DFT results

We ran RPBE-D3//r2SCAN+rVV10 on H2 adsorbed on α-cristobalite SiO2(101) with 4.9 single silanols per nm² (coverage 0.61 per nm², intact) (remark: the same calculation in r2SCAN+rVV10 missed its lab check) and found that its adsorbate binding energy Eb (more negative = stronger binding) is -0.08 eV. We ran r2SCAN+rVV10 on thiophene adsorbed on Si(100)-(2×1), with one OH and one H on each dimer, and every OH on the same side of the row (coverage 0.85 per nm², intact) (remark: not checked against measurements) and found that its adsorbate binding energy Eb (more negative = stronger binding) is -0.45 eV. When EtNH2 adsorbed on amorphous HfO2 with 6.7 OH per nm² (associative (non-dissociative) adsorption at 0.84 nm⁻²) is calculated with RPBE-D3//r2SCAN+rVV10 (remark: not checked against measurements; one small patch, and a learned potential made the glass), the adsorbate binding energy Eb (more negative = stronger binding) is -1.22 eV.